DFT results

According to r2SCAN+rVV10, the (310) facet of cubic Ru₃TaC (No. 221) has a surface energy σ of 2.47 J m-2.
According to DFT (r2SCAN), the (12-32) surface of TlBa6Zr6SbO21 (R-3) has a surface energy σ of 1.31 J m-2.
At the DFT (r2SCAN) level, the (111) surface of baddeleyite-type NbON (P21/c) shows a surface energy σ of 1.40 J m-2.
At the r2SCAN+rVV10 level, the (0001) facet of hexagonal molybdenum diselenide (No. 187) shows a surface energy σ of 0.19 J m-2.
According to r2SCAN+rVV10, the (0001) facet of rhombohedral Pb₄AsP₃ (No. 148) has a surface energy σ of 0.43 J m-2.
At the DFT (r2SCAN) level, the (112) facet of orthorhombic Au₅Sc₆ (No. 71) shows a surface energy σ of 1.28 J m-2.
According to r2SCAN+rVV10, the (001) facet of tetragonal In₅CuTe₈ (No. 119) has a surface energy σ of 0.48 J m-2.
At the r2SCAN+rVV10 level, the (11-20) facet of trigonal Mg₁₂LuLiSe₁₃S (No. 156) shows a surface energy σ of 0.95 J m-2.
According to DFT (r2SCAN), the (001) facet of orthorhombic MgTm₅CaS₈ (No. 71) has a surface energy σ of 0.66 J m-2.
At the DFT (r2SCAN) level, the (111) facet of cubic Be₂AuCu (No. 225) shows a surface energy σ of 1.58 J m-2.
According to DFT (r2SCAN), the (103) surface of Rb2Zn2Sb2I (I4/mmm) (remark: perhaps lowered by a distortion) has a surface energy σ of 0.31 J m-2.
According to r2SCAN+rVV10, the (20-1) facet of monoclinic boron monosulfide (No. 12) has a surface energy σ of 0.14 J m-2.
According to r2SCAN+rVV10, the (120) facet of monoclinic MoKSbO₅ (No. 14) has a surface energy σ of 0.41 J m-2.
According to r2SCAN+rVV10, the (210) facet of cubic Be₃MgSe₄ (No. 215) has a surface energy σ of 0.72 J m-2.
At the DFT (r2SCAN) level, the (11-21) facet of hexagonal BeCoB (No. 189) shows a surface energy σ of 2.00 J m-2.
According to DFT (r2SCAN), the (001) facet of tetragonal TcNb₉Hf₂ (No. 123) has a surface energy σ of 1.85 J m-2.